Simulation summary

When Ni3Cu3Sn2 in Pm, No. 6 (ε_[001] = +0.75%, uniaxial) is calculated with DFT (PBEsol), the electronic density of states near the Fermi level (within about 0.2 eV) is 0.509 states/eV per atom, the strain energy is 0.324 meV per atom and the uniaxial stress (+ tensile, − compressive) is 1.067 GPa.

When dicobalt silicide in P63/mmc, No. 194 is calculated with DFT (PBEsol), the electronic density of states near the Fermi level (within about 0.2 eV) is 0.882 states/eV per atom.

We ran DFT (LDA) on Si2SeCTe5 in P3m1 and found that its electronic density of states near the Fermi level (within about 0.2 eV) is 0.128 states/eV per atom.

When HFeSe2 in Pnnm (+1.6% biaxial strain in the (001) plane) is calculated with PW91, the electronic density of states near the Fermi level (within about 0.2 eV) is 0.468 states/eV per atom, the spin polarization near the Fermi level is -21.59 % and the maximum spin magnetic moment on a single atom is 0.925 μ_B.

We ran DFT (LDA) on NaCl-type gallium telluride (at 4 GPa) and found that its electronic density of states near the Fermi level (within about 0.2 eV) is 0.343 states/eV per atom.

We ran DFT (PBEsol) on TiNb3Ru4 in Cmmm, No. 65 (ε_[100] = -2%, uniaxial) and found that its electronic density of states near the Fermi level (within about 0.2 eV) is 1.039 states/eV per atom.

We ran PW91 on RhPt in P4/mmm, No. 123 (-0.8% biaxial strain parallel to (110)) and found that its electronic density of states near the Fermi level (within about 0.2 eV) is 1.694 states/eV per atom.

When Co3Ir in Pmm2, No. 25 (+3% biaxial strain parallel to (001)) is calculated with DFT (PBE), the electronic density of states near the Fermi level (within about 0.2 eV) is 1.136 states/eV per atom, the spin polarization near the Fermi level is -35.36 %, the maximum spin magnetic moment on a single atom is 1.844 μ_B and the avg. in-plane stress (+ = tension) is 11.00 GPa.

We ran rev-vdW-DF2 on In2NP in R-3m, No. 166 and found that its electronic density of states near the Fermi level (within about 0.2 eV) is 0.310 states/eV per atom.

When Ga2NP in P-6m2, No. 187 is calculated with PBE+D3(BJ) (remark: doubtful), the electronic density of states near the Fermi level (within about 0.2 eV) is 0.064 states/eV per atom.

We ran DFT (PBEsol) on Ag2In in P63/mmc, No. 194 (at 6 GPa) and found that its electronic density of states near the Fermi level (within about 0.2 eV) is 0.225 states/eV per atom.

We ran SCAN on tetragonal cesium superoxide in I4/mmm, No. 139 (+1% biaxial strain parallel to (001)) and found that its electronic density of states near the Fermi level (within about 0.2 eV) is 2.303 states/eV per atom, its average electron speed at the Fermi level is 0.926 10⁵ m/s, its strain energy is 0.519 meV per atom and its avg. in-plane stress (+ = tension) is 0.597 GPa.

When a two-dimensional (2D) nanosheet of ZrMoSe4 is calculated with DFT (PBEsol), the electronic density of states near the Fermi level (within about 0.2 eV) is 0.568 states/eV per atom.

We ran WC on ordered Co2Ge0.5Sn0.5 in P-6m2, No. 187 (at 7.5 GPa) and found that its electronic density of states near the Fermi level (within about 0.2 eV) is 1.198 states/eV per atom.

When Hf2TiVN4 in P4mm, No. 99 (at 4 GPa) is calculated with SCAN, the electronic density of states near the Fermi level (within about 0.2 eV) is 0.479 states/eV per atom.

When FeCo3 in P-6m2 is calculated with DFT (r2SCAN), the electronic density of states near the Fermi level (within about 0.2 eV) is 0.869 states/eV per atom, the average electron speed at the Fermi level is 3.134 10⁵ m/s, the spin polarization near the Fermi level is -70.16 % and the maximum spin magnetic moment on a single atom is 2.778 μ_B.